DFT results

* MgAl (001) (Fd-3m, No. 227), thickness t = 10.6 Å: LDA (remark: doubtful) density of states within about 0.2 eV of the Fermi level 0.458 states/eV per atom
* RhO2 (P42/mnm), (100) surface, 4.5 Å film: LDA density of states within about 0.2 eV of the Fermi level 1.057 states/eV per atom
* NbMoSe4 (Cm, No. 8), ultrathin sheet, 1-layer slab: LDA density of states within about 0.2 eV of the Fermi level 0.707 states/eV per atom
* Ni (111), thickness t = 8.0 Å: PW91 density of states within about 0.2 eV of the Fermi level 1.860 states/eV per atom, spin polarisation near the Fermi level -81.20 %, largest spin moment on one atom 0.662 μB
* FeCo5 (P2/m), (001) surface, 12.0 Å film: GGA-PBEsol density of states within about 0.2 eV of the Fermi level 1.030 states/eV per atom, spin polarisation near the Fermi level -69.13 %, largest spin moment on one atom 2.466 μB
* LaIrSi3 (100) (I4mm, No. 107), thickness t = 6.4 Å: GGA-PBEsol density of states within about 0.2 eV of the Fermi level 0.386 states/eV per atom
* ScNbSi4 (F222, No. 22): GGA-PBEsol density of states within about 0.2 eV of the Fermi level 0.352 states/eV per atom
* Pt2In3Al (Cmmm), (010) surface, 6.3 Å film: GGA-PBEsol density of states within about 0.2 eV of the Fermi level 0.502 states/eV per atom
* TiCoSi (100) (Pnma, No. 62), thickness t = 12.2 Å: GGA-PBEsol density of states within about 0.2 eV of the Fermi level 0.968 states/eV per atom
* CoCrS2Br2 (Pmm2): rev-vdW-DF2 (remark: doubtful) density of states within about 0.2 eV of the Fermi level 0.204 states/eV per atom, spin polarisation near the Fermi level 36.02 %
* MoGeSi (Cmmm), (010) surface, 12.1 Å film: GGA-PBE density of states within about 0.2 eV of the Fermi level 0.428 states/eV per atom
* AgCu (11-20) (R-3m, No. 166), thickness t = 8.3 Å: GGA-PBEsol density of states within about 0.2 eV of the Fermi level 0.339 states/eV per atom
* rutile VO2 (001), thickness t = 5.6 Å: GGA-PBEsol density of states within about 0.2 eV of the Fermi level 0.490 states/eV per atom, spin polarisation near the Fermi level 94.92 %, largest spin moment on one atom 1.087 μB
* VFe (Pm-3m): GGA-PBE density of states within about 0.2 eV of the Fermi level 1.296 states/eV per atom, mean Fermi velocity 2.859 10⁵ m/s, spin polarisation near the Fermi level 61.52 %, largest spin moment on one atom 0.990 μB [measured: ordered moment = 0.91 μB (for Fe, ordered alloy, average Fe moment)]
* B2 PtAl (Pm-3m, No. 221): LDA density of states within about 0.2 eV of the Fermi level 0.328 states/eV per atom
* hcp Rh (0001), thickness t = 19.5 Å: LDA density of states within about 0.2 eV of the Fermi level 1.732 states/eV per atom
* W2MoSi6 (100) (C2/m, No. 12), thickness t = 15.6 Å: WC density of states within about 0.2 eV of the Fermi level 0.315 states/eV per atom
* Mn3Ir (10-10) (P6_3/mmc, No. 194), thickness t = 4.4 Å: GGA-PBEsol (remark: doubtful) density of states within about 0.2 eV of the Fermi level 1.432 states/eV per atom
* TiMoSi2 (P21/m), (100) surface, 9.7 Å film: vdW-DF-cx density of states within about 0.2 eV of the Fermi level 0.701 states/eV per atom
* Co, (0001) thin film, thickness ~12 Å, Ru replacing the outermost Co atoms: PW91 density of states within about 0.2 eV of the Fermi level 1.193 states/eV per atom, spin polarisation near the Fermi level -20.00 %, largest spin moment on one atom 1.574 μB
* φ-AgIn2 (101), thickness t = 11.1 Å: PW91 (remark: doubtful) density of states within about 0.2 eV of the Fermi level 0.382 states/eV per atom
* alpha-Zr (10-10), thickness t = 16.5 Å: GGA-PBEsol density of states within about 0.2 eV of the Fermi level 1.204 states/eV per atom
* NiH (001) (Fm-3m, No. 225), thickness t = 5.6 Å: GGA-PBE (remark: doubtful) density of states within about 0.2 eV of the Fermi level 0.629 states/eV per atom
* HfTiN2 (110) (P4/mmm, No. 123), thickness t = 4.4 Å: GGA-PBE density of states within about 0.2 eV of the Fermi level 0.558 states/eV per atom
* TiWGe2Si2 (100) (C2, No. 5), thickness t = 6.2 Å: r²SCAN density of states within about 0.2 eV of the Fermi level 0.644 states/eV per atom
* W, (110) thin film, roughly 11 angstroms thick: GGA-PBE density of states within about 0.2 eV of the Fermi level 0.687 states/eV per atom
* HfRhGa (10-10) (P-62m, No. 189), thickness t = 18.8 Å: GGA-PBE density of states within about 0.2 eV of the Fermi level 0.632 states/eV per atom
* LaNi2P2 (100) (I4/mmm, No. 139), thickness t = 5.9 Å: r2SCAN+rVV10 density of states within about 0.2 eV of the Fermi level 0.798 states/eV per atom
* Ag2CuSb (100) (Pmn2_1, No. 31), thickness t = 9.2 Å: PBE+D4 density of states within about 0.2 eV of the Fermi level 0.183 states/eV per atom
* ZrTe2 (P-3m1): PBE+D3(BJ) density of states within about 0.2 eV of the Fermi level 0.337 states/eV per atom, mean Fermi velocity 5.361 10⁵ m/s
* D022 TiAl3 (100) (I4/mmm, No. 139), thickness t = 9.6 Å: GGA-PBE density of states within about 0.2 eV of the Fermi level 0.723 states/eV per atom
* ZrTiSi2 (P2_1/m, No. 11): GGA-PBEsol density of states within about 0.2 eV of the Fermi level 0.297 states/eV per atom